With r2SCAN ΔSCF on r2SCAN+rVV10 geometries, we obtain for a C atom (bonded to 3 H and C; C-C 1.50 Å) of intact adsorbed AlMe2(OiPr) on a-SiO₂ (4.1 Si-CH₃/nm²) (surface coverage 0.69 nm⁻²) (remark: its lab check passed, but had no case like this; one small patch, and a learned potential made the glass) a core-level C 1s binding energy (from the vacuum level of the adsorbate-free surface, calibrated to one measured line) of 289.44 eV.
With HSE06 ΔSCF on r2SCAN+rVV10 geometries, we obtain for a C atom (in CH3O3S; bonded to 3 H and S) of reacted MeSO3H (split into CH3O3S (on Hf) and H (on O)) on surface-hydroxylated m-HfO₂(-111) (2.3 OH_t and 2.3 OH_br per nm²) (surface coverage 0.76 nm⁻²) (remark: its lab check passed, but had no case like this; other products may be lower) a core-level C 1s binding energy (from the vacuum level of the adsorbate-free surface, calibrated to one measured line) of 290.75 eV.
Calculations on a C atom (in CH3; bonded to 3 H, and to 3 Mo of the surface) of the adsorbed product of the step AlMe3 → AlMe2* + Me* on pristine Mo(110) (surface coverage 0.89 nm⁻²) with PBEsol ΔSCF on r2SCAN+rVV10 geometries (remark: its lab check passed, but had no case like this; the product may have lower forms) yield a core-level C 1s binding energy (from the Fermi level, calibrated to one measured line) of 284.35 eV.
With RPBE ΔSCF on r2SCAN+rVV10 geometries, we obtain for a C atom (bonded to 3 H and N; one of 8 alike) of intact adsorbed Mo(NMe2)4 on pristine Ru(0001) (surface coverage 0.99 nm⁻²) (remark: its lab check passed, but had no case like this) a core-level C 1s binding energy (from the Fermi level, calibrated to one measured line) of 285.46 eV.